Calculated properties

r2SCAN on HSE06 geometries predicts that the vacancy paired with a substitutional Sn atom in diamond cubic silicon (charge -1, spin 1/2, about C2h symmetry, nucleus: Si with 4 Si at 2.35 to 2.36 Å, 3.9 Å from the atom with the most spin, mean of 4 alike) (remark: sensitive to the k-mesh; the isotropic part lacks core polarization) has a Si-29 contact hyperfine constant of -9.42 MHz and an anisotropic ²⁹Si hyperfine constant b (A∥ = a + 2b) of -2.35 MHz.